Q: What does PBEsol give for trigonal Ga3N2Sb (P3m1, no. 156)?
A: The volume per atom is 16.0 Å^3/atom.

In the lab, LiNbO3 (R3c) shows an optical gap of 3.7 eV (298 K).
Q: What does HSE06@PBE give for trigonal lithium niobate?
A: The calculated band gap E_g is 5.45 eV.

Task: estimate the PBEsol result for trigonal In5GaP6 (indium gallium phosphide) (P3m1, no. 156) (uniaxial [0001] strain of +0.75%).
Answer: effective mass of electrons 0.05 m_e

Task: estimate the PBEsol result for trigonal Hf2NbN3 (hafnium niobium nitride) (P-3m1, no. 164) (uniaxial [0001] strain of +1.5%).
Answer: volume per atom 11.1 Å^3/atom